First-principles data

* B2NSb [R3m]: r²SCAN mean density of states in a window of roughly ±0.2 eV centred on EF 0.104 states/eV per atom
* ordered ScSi1.5Ge0.5 [R-3m]: PBEsol mean density of states in a window of roughly ±0.2 eV centred on EF 0.799 states/eV per atom, directionally averaged bare plasma frequency 5.440 eV, in-plane Drude plasma frequency 5.553 eV, free-carrier plasma energy in the c direction 5.205 eV, orientationally averaged ρλ figure of merit 8.513 10⁻¹⁶ Ω m², ρ0λ within the basal plane 7.938 10⁻¹⁶ Ω m²
* Hf2Nb2C3N [Pmmm]: r²SCAN mean density of states in a window of roughly ±0.2 eV centred on EF 0.227 states/eV per atom, isotropic shear modulus μ (Hill approximation) 196.4 GPa, Young's modulus E in the Hill approximation 477.1 GPa, Poisson's ratio (Voigt–Reuss–Hill average) 0.215, polycrystalline longitudinal sound velocity 7.165 km s⁻¹, isotropic aggregate VS 4.319 km s⁻¹
* Pd2Co3In3 [P-62m]: AM05 mean density of states in a window of roughly ±0.2 eV centred on EF 1.283 states/eV per atom, spin polarization ratio near the Fermi energy -71.72 %, max. atomic spin moment ms 1.410 μB
* MgCaNi2P2 [P-3m1]: r²SCAN+rVV10 mean density of states in a window of roughly ±0.2 eV centred on EF 0.416 states/eV per atom
* YIrP2 [I-4m2], on the lattice of YNiP2: optB88-vdW mean density of states in a window of roughly ±0.2 eV centred on EF 0.467 states/eV per atom, average Fermi velocity 4.453 10⁵ m/s
* Sc2RhNi [P4/mmm]: HSE06 mean density of states in a window of roughly ±0.2 eV centred on EF 0.386 states/eV per atom, average Fermi velocity 6.474 10⁵ m/s, isotropic shear modulus μ (Hill approximation) 53.30 GPa, Young's modulus E in the Hill approximation 140.8 GPa, elastic stiffness constant C11 213.9 GPa, elastic stiffness constant C12 82.85 GPa
* CaCdBi [I4/mmm]: TPSS mean density of states in a window of roughly ±0.2 eV centred on EF 0.249 states/eV per atom
* Ba2CuZnGe2 [P-6m2]: r²SCAN mean density of states in a window of roughly ±0.2 eV centred on EF 0.475 states/eV per atom, directionally averaged bare plasma frequency 3.137 eV, in-plane Drude plasma frequency 3.830 eV, orientationally averaged ρλ figure of merit 30.81 10⁻¹⁶ Ω m², ρ0λ within the basal plane 20.89 10⁻¹⁶ Ω m²
* Cu2Au2Ag [C2/c], +0.75% biaxial strain in the (001) plane: HSE03 mean density of states in a window of roughly ±0.2 eV centred on EF 0.237 states/eV per atom, E_strained − E_unstrained 0.872 meV/atom, mean in-plane stress (negative in compression) 1.147 GPa
* tungsten diarsenide (WAs2) [C2/m], +2.4% biaxial strain in the (010) plane, other dimensions held: v2-sregTM mean density of states in a window of roughly ±0.2 eV centred on EF 0.425 states/eV per atom
* CoAgTe4 [P2/m], at 1.5 GPa: HSE06 mean density of states in a window of roughly ±0.2 eV centred on EF 0.282 states/eV per atom
* SrMoIr [P4/nmm]: LDA mean density of states in a window of roughly ±0.2 eV centred on EF 0.835 states/eV per atom
* Ta2PdSb3 [P-4m2]: OFR2 mean density of states in a window of roughly ±0.2 eV centred on EF 0.653 states/eV per atom
* Ta3Cr [P4/mmm], +1% biaxial strain in the (100) plane: r²SCAN+SOC mean density of states in a window of roughly ±0.2 eV centred on EF 1.195 states/eV per atom, average Fermi velocity 4.088 10⁵ m/s, E_strained − E_unstrained 2.105 meV/atom, mean in-plane stress (negative in compression) 2.265 GPa
* Pd2AgZn [Fm-3m], at 8 GPa: HSE06 mean density of states in a window of roughly ±0.2 eV centred on EF 0.123 states/eV per atom
* Fe5Pb [P-3m1]: LDA mean density of states in a window of roughly ±0.2 eV centred on EF 0.717 states/eV per atom, spin polarization ratio near the Fermi energy -29.79 %, max. atomic spin moment ms 2.520 μB
* LuZr3In2 [P-3m1], on the lattice of HfZr3In2: LDA mean density of states in a window of roughly ±0.2 eV centred on EF 0.935 states/eV per atom
* NbTaAl2 [Cmmm]: PBEsol mean density of states in a window of roughly ±0.2 eV centred on EF 0.447 states/eV per atom
* ScMoB2 [Amm2]: N12 mean density of states in a window of roughly ±0.2 eV centred on EF 0.385 states/eV per atom, average Fermi velocity 4.177 10⁵ m/s
* LaTiPt2Ge2 [P-3m1]: rev-vdW-DF2 mean density of states in a window of roughly ±0.2 eV centred on EF 0.682 states/eV per atom
* Au2AgPd2Sn [P-4m2]: r²SCAN mean density of states in a window of roughly ±0.2 eV centred on EF 0.340 states/eV per atom, directionally averaged bare plasma frequency 4.593 eV, in-plane Drude plasma frequency 4.541 eV, free-carrier plasma energy in the c direction 4.695 eV, orientationally averaged ρλ figure of merit 17.15 10⁻¹⁶ Ω m², ρ0λ within the basal plane 18.32 10⁻¹⁶ Ω m²
* tantalum monosulfide (TaS) [P63/mmc]: HSEsol mean density of states in a window of roughly ±0.2 eV centred on EF 0.462 states/eV per atom, average Fermi velocity 7.675 10⁵ m/s
* Rh3Sn [Pm-3m], on the lattice of Ni3Sn: TPSS mean density of states in a window of roughly ±0.2 eV centred on EF 0.742 states/eV per atom, average Fermi velocity 4.249 10⁵ m/s
* CaO4 [P2/m]: SCAN+rVV10 mean density of states in a window of roughly ±0.2 eV centred on EF 0.857 states/eV per atom
* NiAgAl2 [R3m]: vdW-DF2 mean density of states in a window of roughly ±0.2 eV centred on EF 0.494 states/eV per atom, average Fermi velocity 5.450 10⁵ m/s
* InSc2Hf [P4/mmm]: MS1 mean density of states in a window of roughly ±0.2 eV centred on EF 0.874 states/eV per atom, average Fermi velocity 3.495 10⁵ m/s
* Ba2Ga [I4/mcm]: PBEsol mean density of states in a window of roughly ±0.2 eV centred on EF 1.037 states/eV per atom, isotropic shear modulus μ (Hill approximation) 9.33 GPa, Young's modulus E in the Hill approximation 24.01 GPa, elastic stiffness constant C11 31.95 GPa, elastic stiffness constant C12 13.68 GPa, elastic stiffness constant C13 10.01 GPa
* AuCa [Cmcm]: PBEsol mean density of states in a window of roughly ±0.2 eV centred on EF 0.545 states/eV per atom, directionally averaged bare plasma frequency 4.165 eV, orientationally averaged ρλ figure of merit 17.23 10⁻¹⁶ Ω m²
* Mn4GaAl [Cmmm], -3.6% biaxial strain in the (001) plane, other dimensions held: r²SCAN+rVV10 mean density of states in a window of roughly ±0.2 eV centred on EF 0.882 states/eV per atom, E_strained − E_unstrained 56.59 meV/atom, mean in-plane stress (negative in compression) -24.83 GPa
* Fe2Pd2Al [R-3m], on the lattice of Fe2Co2Al: HISS mean density of states in a window of roughly ±0.2 eV centred on EF 0.362 states/eV per atom, spin polarization ratio near the Fermi energy -47.83 %, max. atomic spin moment ms 3.182 μB
* Ca4AuCu [I422], -1% biaxial strain in the (001) plane: HSE06 mean density of states in a window of roughly ±0.2 eV centred on EF 0.579 states/eV per atom, E_strained − E_unstrained 0.961 meV/atom, mean in-plane stress (negative in compression) -0.700 GPa